First-principles data

With DFT (PBEsol), we obtain for HfGeW₂Si₂ in Amm2 an E$_{f}$ of 0.0 eV per atom.
Calculations on C$_{4}$H$_{3}$N$_{3}$ in Pc (+4.5% uniaxial strain along [001], other dimensions held) with DD-r2SCANH yield a calculated band gap of 7.4 eV.
Calculations on CrBi4Te7 in C2/m (-0.8% biaxial strain in the (010) plane) with DFT (PBEsol) yield an average volume per atom of 32 Å^3/atom.
Calculations on Mo$_{2}$Co$_{3}$Al in Cmmm (at 6 GPa) with r2SCAN meta-GGA yield an average volume per atom of 12 Å^3/atom.